First-principles data

InGaZnO$_4$ [P2/m], Au on the Ga site (Au$_\text{Ga}$), Ga and Zn ordered in rows, charge 0, atom: O with 1 Ga at 2.03 Å, 2 Zn at 2.03 to 2.04 Å and 1 Au at 2.04 Å, 2.0 Å from the defect | DFT (r2SCAN) | net Bader charge on O in the ground state: -1.12 e | shift in the QTAIM atomic charge of O from its value in the defect-free crystal: 0.18 e
α-Al2O3 [R-3c], Sc on Al's site, charge 0, atom: O with 3 Al at 1.84 to 1.98 Å and 1 Sc at 2.13 Å, 2.1 Å from the defect | DFT (r2SCAN) | net Bader charge on O in the ground state: -1.61 e | shift in the QTAIM atomic charge of O from its value in the defect-free crystal: 0.06 e
monoclinic HfO2 [P21/c], S on O's site next to interstitial F, charge +1, on the O site with 3 Hf at 2.04 to 2.14 Å | DFT (r2SCAN) | net atomic charge from Bader analysis for one O atom 3.8 Å from the center of the defect: -1.28 e | net atomic charge from Bader analysis for one Hf atom 4.0 Å from the center of the defect: 2.67 e | net atomic charge from Bader analysis for one Hf atom 4.2 Å from the center of the defect: 2.66 e
Ru(0001) with a quarter monolayer of atomic oxygen adsorbed at hcp hollows in a (2×2) arrangement, O atom (bonded to H and C; donating an H bond to O) of intact adsorbed hexafluoroacetylacetone (enol), coverage 0.99 per nm² | r2SCAN on r2SCAN+rVV10 geometries | O Bader charge (ground state): -1.18 e | Bader atomic charge q(O) in the core-hole final state, hole charge counted: -0.75 e | adsorbate Bader electron gain in the core-hole state (overstates charge transfer): 0.62
OH-terminated α-cristobalite SiO$_2$(101) bearing 4.9 single Si–OH groups per square nanometer, surface O atom (bonded to H and Si, and to La of the adsorbate; 0.1 Å above the adsorbate-free surface's top heavy atom) beside intact adsorbed La(iPrCp)3, coverage 0.61 per nm² | r2SCAN on r2SCAN+rVV10 geometries | O Bader charge (ground state): -1.49 e | Bader atomic charge q(O) in the core-hole final state, hole charge counted: -0.93 e
bare (111)-oriented rhodium surface, O atom (in MoO2; bonded to Mo) of the adsorbed product of the step MoO2Cl* → MoO2* + Cl* (earlier: MoO2Cl2 dissociates at its bond to Cl), coverage 1.01 per nm² | r2SCAN on r2SCAN+rVV10 geometries (remark: the product may have lower forms) | O Bader charge (ground state): -0.84 e | Bader atomic charge q(O) in the core-hole final state, hole charge counted: -0.61 e | adsorbate Bader electron gain in the core-hole state (overstates charge transfer): 0.92
F/Si(100)-(2×1) (1 ML, one F per dimer atom), O atom (in OH; bonded to H, and to Si of the surface; donating an H bond to O) of reacted H2O2 (split into 2 × OH (on Si)), coverage 0.85 per nm² | r2SCAN on r2SCAN+rVV10 geometries (remark: other products may be lower) | O Bader charge (ground state): -1.48 e | Bader atomic charge q(O) in the core-hole final state, hole charge counted: -0.85 e | adsorbate Bader electron gain in the core-hole state (overstates charge transfer): 0.25
monoclinic ZrO$_2$ [P2$_1$/c], Mg on the Zr site (Mg$_\text{Zr}$), charge 0 | DFT (r2SCAN) | net atomic charge from Bader analysis for one O atom 2.0 Å from the center of the defect: -1.38 e | QTAIM charge on one O atom 2.1 Å away from the defect center (3rd highest of the 3 different values there): -1.38 e | Bader atomic charge of a single oxygen atom located 2.1 Å from the centre of the defect, ranked 2nd highest by value of 3 types at that distance: -1.32 e | O Bader charge Q$_B$ (single atom, 2.1 Å from defect centre, max. value among 3 types there): -0.75 e | Bader charge on a single O atom at 2.3 Å from the defect centre, the lower of 2 distinct values there: -1.38 e | Bader charge on a single O atom at 2.3 Å from the defect centre, the higher of 2 distinct values there: -0.77 e